TaNb2Mo (I4/mmm, no. 139)
functional: r2SCAN meta-GGA
unscreened Drude ħω_p: 7.52 eV
lowest principal unscreened plasma frequency: 7.03 eV
position of the lowest plasmon resonance: 11.04 eV
plasmonic figure of merit −ε′/ε″ at 633 nm: 0.15
solar-weighted absorptance of an optically thick sample: 33 %
visible transmittance T_vis at a film thickness of 10 nm: 21 %

Ba5SiAt4 (I4/m, no. 87)
functional: r²SCAN+rVV10
unscreened Drude ħω_p: 2.69 eV
lowest principal unscreened plasma frequency: 2.55 eV
position of the lowest plasmon resonance: 9.92 eV
solar-weighted absorptance of an optically thick sample: 71 %
visible transmittance T_vis at a film thickness of 10 nm: 67 %
width of the energy range where the principal components of Re ε differ in sign: 0.00 eV

YSc2HfRh4 (R-3m, no. 166)
functional: r2SCAN meta-GGA
unscreened Drude ħω_p: 4.80 eV
lowest principal unscreened plasma frequency: 4.66 eV
position of the lowest plasmon resonance: 11.61 eV
plasmonic figure of merit −ε′/ε″ at 633 nm: 0.23
solar-weighted absorptance of an optically thick sample: 44 %
visible transmittance T_vis at a film thickness of 10 nm: 43 %

Ca2Au3Ga4 (Cmce)
functional: r2SCAN meta-GGA
unscreened Drude ħω_p: 4.27 eV
lowest principal unscreened plasma frequency: 3.68 eV
position of the lowest plasmon resonance: 12.58 eV
plasmonic figure of merit −ε′/ε″ at 633 nm: 0.89
solar-weighted absorptance of an optically thick sample: 27 %
visible transmittance T_vis at a film thickness of 10 nm: 26 %

MgPd6Al (P4/mmm, no. 123)
functional: r2SCAN meta-GGA
unscreened Drude ħω_p: 5.31 eV
lowest principal unscreened plasma frequency: 5.23 eV
plasmonic figure of merit −ε′/ε″ at 633 nm: 0.26
solar-weighted absorptance of an optically thick sample: 34 %
visible transmittance T_vis at a film thickness of 10 nm: 20 %
width of the energy range where the principal components of Re ε differ in sign: 0.00 eV

Heusler Zr2TiAl
functional: r2SCAN meta-GGA
unscreened Drude ħω_p: 3.35 eV
position of the lowest plasmon resonance: 8.01 eV
solar-weighted absorptance of an optically thick sample: 47 %
visible transmittance T_vis at a film thickness of 10 nm: 21 %
⟨ε2^inter⟩ (800–2500 nm): 26

Pt2Zn3 (C2/m)
functional: r2SCAN meta-GGA
unscreened Drude ħω_p: 6.87 eV
lowest principal unscreened plasma frequency: 5.92 eV
position of the lowest plasmon resonance: 15.42 eV
plasmonic figure of merit −ε′/ε″ at 633 nm: 0.29
solar-weighted absorptance of an optically thick sample: 35 %
visible transmittance T_vis at a film thickness of 10 nm: 31 %

ScPdGa5 (P4/mmm, no. 123)
functional: r2SCAN meta-GGA
unscreened Drude ħω_p: 5.99 eV
lowest principal unscreened plasma frequency: 4.15 eV
position of the lowest plasmon resonance: 14.48 eV
plasmonic figure of merit −ε′/ε″ at 633 nm: 0.06
solar-weighted absorptance of an optically thick sample: 35 %
visible transmittance T_vis at a film thickness of 10 nm: 15 %

La6RuGa2 (P-62m, no. 189)
functional: r2SCAN meta-GGA
unscreened Drude ħω_p: 2.31 eV
position of the lowest plasmon resonance: 11.66 eV
solar-weighted absorptance of an optically thick sample: 38 %
visible transmittance T_vis at a film thickness of 10 nm: 18 %
width of the energy range where the principal components of Re ε differ in sign: 0.00 eV
⟨ε2^inter⟩ (800–2500 nm): 47

NbW7 (P4/mmm, no. 123)
functional: r2SCAN meta-GGA
unscreened Drude ħω_p: 6.38 eV
plasmonic figure of merit −ε′/ε″ at 633 nm: 0.02
solar-weighted absorptance of an optically thick sample: 37 %
visible transmittance T_vis at a film thickness of 10 nm: 19 %
⟨ε2^inter⟩ (800–2500 nm): 27

Sn6AsSe3S2 (C2/m, no. 12)
functional: r²SCAN+rVV10
unscreened Drude ħω_p: 3.66 eV
lowest principal unscreened plasma frequency: 3.39 eV
position of the lowest plasmon resonance: 15.89 eV
solar-weighted absorptance of an optically thick sample: 43 %
visible transmittance T_vis at a film thickness of 10 nm: 10 %
width of the energy range where the principal components of Re ε differ in sign: 0.00 eV

TaNi4Zn5 (P4/mmm, no. 123)
functional: r2SCAN meta-GGA
unscreened Drude ħω_p: 4.51 eV
lowest principal unscreened plasma frequency: 3.97 eV
position of the lowest plasmon resonance: 15.76 eV
plasmonic figure of merit −ε′/ε″ at 633 nm: 0.49
solar-weighted absorptance of an optically thick sample: 37 %
visible transmittance T_vis at a film thickness of 10 nm: 34 %

Ba2SrYS4 (P2/m)
functional: r²SCAN+rVV10
unscreened Drude ħω_p: 3.31 eV
lowest principal unscreened plasma frequency: 3.13 eV
position of the lowest plasmon resonance: 1.51 eV
interband transition threshold: 0.73 eV
photon-energy span of the clear window above the plasmon: 2.01 eV
solar-weighted absorptance of an optically thick sample: 67 %

NiPdGe (P4/nmm, no. 129)
functional: r2SCAN meta-GGA
unscreened Drude ħω_p: 3.44 eV
lowest principal unscreened plasma frequency: 3.33 eV
position of the lowest plasmon resonance: 17.78 eV
plasmonic figure of merit −ε′/ε″ at 633 nm: 0.09
solar-weighted absorptance of an optically thick sample: 43 %
visible transmittance T_vis at a film thickness of 10 nm: 25 %

Zr2Pd3 (Cmcm, no. 63)
functional: r2SCAN meta-GGA
unscreened Drude ħω_p: 3.32 eV
lowest principal unscreened plasma frequency: 3.04 eV
position of the lowest plasmon resonance: 11.42 eV
solar-weighted absorptance of an optically thick sample: 48 %
visible transmittance T_vis at a film thickness of 10 nm: 40 %
width of the energy range where the principal components of Re ε differ in sign: 0.00 eV

Ti2Ta3W2 (C2/m)
functional: r2SCAN meta-GGA
unscreened Drude ħω_p: 4.89 eV
lowest principal unscreened plasma frequency: 3.83 eV
position of the lowest plasmon resonance: 14.87 eV
plasmonic figure of merit −ε′/ε″ at 633 nm: 0.13
solar-weighted absorptance of an optically thick sample: 37 %
visible transmittance T_vis at a film thickness of 10 nm: 25 %